Computed values

hexagonal InGaO3 by G0W0 from r²SCAN -> G0W0 onset of fast impact ionisation for electrons 11.69 eV, computed G0W0 quasiparticle gap used in the ionisation rate calculation 3.69 eV, hole energy at the onset of rapid impact ionization from G₀W₀ 11.6 eV, G0W0 electron lifetime at 15 eV above the CBM 3.56 fs; vs measured: InGaO3 (β-Ga2O3 type, C2/m): band gap 3.3 eV (approximate)
zircon-type ScAsO4 (space group I41/amd) by G0W0 from r²SCAN -> G0W0 onset of fast impact ionisation for electrons 9.87 eV, computed G0W0 quasiparticle gap used in the ionisation rate calculation 6.98 eV, hole energy at the onset of rapid impact ionization from G₀W₀ 17.8 eV, G0W0 electron lifetime at 15 eV above the CBM 1.07 fs